Calculated properties

## AuGaAl, (110) slab, ca. 11 Å thick
r2SCAN+rVV10 results
vacuum work function: 4.7 eV

## GeBiSbSe4 (space group R3m), sheet, 2 layers
r2SCAN+rVV10 results
remark: doubtful
vacuum work function: 5.9 eV

## Fe3MnPtNi (space group P4mm), (110) surface, 5.4 Å film
PBEsol results
vacuum work function: 4.8 eV

## MgAg (space group Pm-3m), (110) face, film 6.9 angstroms in thickness
revPBE results
vacuum work function: 3.5 eV

## HfCoNiSi2 (space group I-4m2), (100) face, film 7.4 angstroms in thickness
PBEsol results
vacuum work function: 4.5 eV

## SrSi2 (space group P-3m1), (11-20) surface, 4.0 Å film
PBE results
vacuum work function: 3.8 eV

## Sn3SSe2 (space group P-3m1), (10-10) face, film 3.6 angstroms in thickness
LDA results
vacuum work function: 4.6 eV

## L12 MgAg3 (space group Pm-3m), (111) surface, 9.4 Å film
r2SCAN+D4 results
vacuum work function: 4.3 eV

## MoP (space group P-6m2), (11-20) face, film 9.7 angstroms in thickness
PBE results
vacuum work function: 4.6 eV

## PtPdSi (space group C2/m), (010) face, film 7.9 angstroms in thickness
PBE results
vacuum work function: 5.0 eV

## B2NP (space group R3m), (11-20) face, film 10.1 angstroms in thickness
LDA results
vacuum work function: 5.0 eV

## hcp Ni, (11-20) face, film 5.0 angstroms in thickness
PBE results
vacuum work function: 4.4 eV
measured: Ni (phase not stated): work function = 5.15 eV (clean surface in vacuum)

## Ni2In3 (space group P-3m1), (10-10) face, film 11.3 angstroms in thickness
LDA results
vacuum work function: 4.5 eV

## tetragonal CsO2 (space group I4/mmm), (100) face, film 8.9 angstroms in thickness
PBE results
vacuum work function: 3.5 eV

## MnFe2Ni9 (space group P-3m1), (0001) face, film 12.1 angstroms in thickness
PBEsol results
vacuum work function: 5.2 eV

## Cu3Au-type NbIr3, (111) face, film 6.8 angstroms in thickness
PBE results
vacuum work function: 5.1 eV